Simulation summary

formula	space group	system	functional	result
Sn5GeSi3C	Cm	at 1 GPa	DFT-r2SCAN	a 21.38 Å; cell length b 4.102 Å; lattice parameter c 5.813 Å; mass density 5.156 g cm⁻³; average nearest-neighbor distance 2.388 Å; shortest center-to-vertex distance in the C coordination polyhedron 2.211 Å
Cs2HgGeSe4	I-42m	-	DFT-r2SCAN	a 8.634 Å; lattice parameter c 7.130 Å; mass density 5.342 g cm⁻³; average nearest-neighbor distance 2.728 Å; shortest center-to-vertex distance in the Hg coordination polyhedron 2.739 Å; maximum distance from Hg to its first-shell neighbors 2.739 Å